First-principles data

Task: estimate the DFT-PBEsol result for CsLiCdS2 (space group P3m1, trigonal).
Answer: lowest optical phonon at the zone centre (negative if imaginary) 55.64 cm⁻¹, mean electronic relative permittivity 4.859, mean lattice thermal conductivity at 300 K 2.271 W/(m K), lattice thermal conductivity across the c axis at 300 K 2.372 W/(m K), lattice thermal conductivity along the c axis at 300 K 2.070 W/(m K) and mean lattice thermal conductivity at 300 K with a single isotope of each element 2.281 W/(m K)

Q: What does DFT-PBEsol give for Y3PdAg2 (space group P4/mmm, tetragonal) (P = 0.5 GPa)?
A: The lowest optical phonon at the zone centre (negative if imaginary) is 60.47 cm⁻¹.